Calculated properties

DFT-r2SCAN gives Na3Hg2In3Te8 (sodium mercury indium telluride) (P-4, No. 81) a ρ of 5.063 g/cm^3, an average nearest-neighbor distance of 2.859 Å, a lattice parameter along the a axis of 6.937 Å, a length of lattice vector c of 12.51 Å and an average distance from the Na site to its 4 nearest neighbors of 3.036 Å. r2SCAN+rVV10 predicts that S3Si2 (R-3m, No. 166) has a ρ of 2.914 g/cm^3, an average nearest-neighbor distance of 2.354 Å, a lattice parameter along the a axis of 3.410 Å, a length of lattice vector c of 25.86 Å and an average distance from the Si site to its 6 nearest neighbors of 2.402 Å. DFT-HSE06 gives tetragonal scheelite BiVO4 (I41/a) (+3% biaxial strain in the (110) plane) a calculated minimum direct energy gap of 3.574 eV. TM predicts that W3MoRu2 (P4/mmm) has a volume of 15.2 Å^3/atom. DFT-PBEsol predicts that Zn4Se2STe (I-42m) (remark: doubtful) has an ε∞ (isotropic average) of 7.592 and an orientationally averaged refractive index in the long-wavelength limit of 2.755. PET-OMat-S (machine-learned potential) gives AsMg5P7 (Cm, No. 8) a volume of 18.9 Å^3/atom. MACE-MPA-0 (machine-learned potential) gives Pb5S2SeTe2 (C2/m) a wavenumber of the lowest-lying optical phonon at the Brillouin zone centre (negative if imaginary) of -25.54 cm^-1. DFT-r2SCAN gives ScGaAl2N4 (scandium gallium aluminum nitride) (Cm, No. 8) (uniaxial strain ε = -3% along [001]) a volume of 11.5 Å^3/atom. non-SCC DFTB (tight binding) predicts that orthorhombic tridymite (silicon dioxide) (C2221, No. 20) (biaxially strained by +2% in the (100) plane, cell otherwise fixed) has a strain-induced change in total energy of 3.730 meV per atom and a direction-averaged in-plane stress σip (positive for tension) of 2.147 GPa. DFT-PBEsol predicts that the Zr-Ti-Ag-In compound ZrTi5AgIn (Pmm2, No. 25) has a calculated VBM–CBM gap of 0.00 eV. HSE03 gives zinc zirconate (Pnma, No. 62) a calculated VBM–CBM gap of 4.60 eV. vdW-DF2 predicts that Cd4SnSb (cadmium tin antimonide) (P4/mmm, No. 123) has a volume of 33.0 Å^3/atom.